Task: estimate the DFT-PBEsol result for CsScSTe (R3m).
Answer: elastic Debye temperature θD 241.3 K

Q: What does HSE12 give for Ti6N (Cmmm)?
A: The elastic Debye temperature θD is 634.0 K.

Q: What does optB88-vdW give for LiAgZnBr4 (I-4)?
A: The elastic Debye temperature θD is 125.5 K.

Q: What does PET-OMAD-S (machine-learned potential) give for SnSi4C3Ge2 (Cm)?
A: The elastic Debye temperature θD is 553.7 K.

Task: estimate the DFT-r2SCAN result for Sc2SbTe (P4/mmm).
Answer: elastic Debye temperature θD 307.2 K

Q: What does DFT-PBEsol give for Sc2Y (I4/mmm)?
A: The elastic Debye temperature θD is 283.2 K.

Task: estimate the PET-OMat-S (machine-learned potential) result for Ti4CoNi7 (P2/m).
Answer: elastic Debye temperature θD 502.5 K

Q: What does DFT-PBEsol give for HfPt2Ag (I4/mmm)?
A: The elastic Debye temperature θD is 299.1 K.

Task: estimate the DFT-HSE06 result for ordered NaMg0.5Zn0.5As (P-4m2).
Answer: elastic Debye temperature θD 288.7 K

Q: What does DFT-PBEsol give for ordered Cs0.5Rb0.5KSe (P4mm)?
A: The elastic Debye temperature θD is 139.2 K.

Task: estimate the DFT-PBEsol result for Mg6SeTe5 (R3).
Answer: elastic Debye temperature θD 186.1 K

Q: What does PET-OMAD-S (machine-learned potential) give for SnSi7 (Cmm2)?
A: The elastic Debye temperature θD is 400.6 K.

Q: What does DFT-HSE06 give for Sr5Sb2OTe (P4/mmm)?
A: The elastic Debye temperature θD is 242.8 K.

Task: estimate the DFT-PBEsol result for Li2TlAsI6 (R-3).
Answer: elastic Debye temperature θD 128.1 K

Task: estimate the DFT-PBEsol result for Ga3BN2P2 (P-4m2).
Answer: elastic Debye temperature θD 607.4 K

Q: What does DFT-PBEsol give for HfAg2 (P6/mmm)?
A: The elastic Debye temperature θD is 256.3 K.

Q: What does DFT-PBEsol give for CsNaHgS2 (I-4m2)?
A: The elastic Debye temperature θD is 174.2 K.

Task: estimate the DFT-PBEsol result for InMnSn (P4/nmm).
Answer: elastic Debye temperature θD 267.6 K

Task: estimate the DFT-PBEsol result for ordered CdS0.25Se0.25Te0.5 (I-42m).
Answer: elastic Debye temperature θD 174.8 K

Task: estimate the HISS result for SrZnO2 (P3121).
Answer: elastic Debye temperature θD 362.7 K

Q: What does DFT-PBEsol give for Cu2AuSbSe4 (I-42m)?
A: The elastic Debye temperature θD is 186.9 K.

Q: What does DFT-PBEsol give for lutetium monotelluride (P-6m2)?
A: The elastic Debye temperature θD is 236.1 K.

Task: estimate the DFT-PBEsol result for ordered In0.2Ga0.8As0.2Sb0.8 (R3m).
Answer: elastic Debye temperature θD 244.0 K

Task: estimate the DFT-PBEsol result for Nb4VN5 (Amm2).
Answer: elastic Debye temperature θD 811.2 K

Q: What does DFT-PBEsol give for CdInPSe (R3m)?
A: The elastic Debye temperature θD is 234.8 K.

Task: estimate the DFT-PBEsol result for NbRh2Zn (P4/mmm).
Answer: elastic Debye temperature θD 351.8 K

Q: What does PET-OMAD-S (machine-learned potential) give for Y3TiB8 (P6/mmm)?
A: The elastic Debye temperature θD is 834.6 K.

Task: estimate the DFT-PBEsol result for Mo2CuRuNi2Ga2 (C222).
Answer: elastic Debye temperature θD 324.5 K

Task: estimate the DFT-PBEsol result for In3P2As (Pmn2_1).
Answer: elastic Debye temperature θD 273.3 K

Task: estimate the DFT-r2SCAN result for δ′-niobium nitride (P6_3/mmc).
Answer: elastic Debye temperature θD 758.1 K
In experiments on NbN (phase not stated), the Debye temperature is 309 K.

Task: estimate the DFT-PBEsol result for BaVPO6 (P312).
Answer: elastic Debye temperature θD 468.6 K

Task: estimate the DFT-PBEsol result for BaHfSb2O8 (C2/m).
Answer: elastic Debye temperature θD 269.1 K